Calculated properties

Calculations on the (100) face of BaAgGa₃ in I4mm, no. 107 (d_slab = 9.0 Å) with r2SCAN (remark: doubtful) yield a density of states N(E) averaged over approximately E_F ± 0.2 eV of 0.584 states/eV per atom.